tetragonal (P42/nmc) Hf0.5Zr0.5O2:Sr with Sr at a cation-site fraction of 6.25% and compensating V_O at an O-site fraction of 3.12%, 0 GPa, Hf15Zr15Sr2O62 quasirandom supercell, single configuration / r²SCAN (remark: not checked against measurements; the tetragonal cell is distorted, and is tetragonal only on average) / shortest edge of the pseudocubic cell 5.121 Å / middle edge of the pseudocubic cell 5.132 Å / longest edge of the pseudocubic cell 5.186 Å
amorphous InGaZnO4 of low density (4.75 g/cm³), O atom (bonded to 1 Ga and 2 Zn; to 1 In, 1 Ga and 2 Zn without the defect; 3.35 Å from the defect) at interstitial H (charge -1; as a hydroxyl; nearest metals Zn at 2.4 Å, In at 2.7 Å, In at 2.8 Å, Zn at 2.9 Å and In at 2.9 Å) / r²SCAN (remark: such values missed their lab check; a learned potential made the glass; metals trap two of the electrons, and in HSE06 such forms are almost never as stable as charge +1; includes a lasting rearrangement of the glass; the sign means little, as η is near 1) / quadrupole coupling C_Q of ¹⁷O -4.04 MHz / field-gradient asymmetry η 0.90
aminated monoclinic HfO2(001), with 3.8 bridging NH2 and 3.8 bridging OH per nm², after adsorbing 1.9 HCl per nm², 1.05 nm² cell / r²SCAN+rVV10 (remark: a rebuilt layer, which a real surface needn't reach; from a provisional projection; the starting surface has a lower form) / mean ICOHP of the intact back bonds to Hf before the modification (surface N bonded to 1 H of the added atoms) -4.45 eV / mean ICOHP of the intact back bonds to Hf after the modification (surface N bonded to 1 H of the added atoms) -3.26 eV
amorphous SiO2 with 4.1 OH per nm², band of the wag of SiH2 bonded to I and O (one mode per cell) at the reacting site after the step O-H* + SiH2I2 → O-SiH2I* + HI, 1.5 nm² cell / rev-vdW-DF2 (remark: not checked against measurements; one small patch, and a learned potential made the glass; the product may have lower forms) / infrared intensity (per cell, field normal to the surface) 1.4 km/mol